DFT results

DFT (r2SCAN) predicts that FeSn₄ (101) (space group P4/mcc) (t_film = 8.5 Å) has a density of states within about 0.2 eV of the Fermi level of 0.395 states/eV per atom, a spin polarisation near the Fermi level of -12.25 % and a largest spin moment on one atom of 2.308 μB.

DFT (PBEsol) predicts that CuGeAsSe (space group R3m) has a density of states within about 0.2 eV of the Fermi level of 0.165 states/eV per atom and a mean Fermi velocity of 4.401 10⁵ m/s.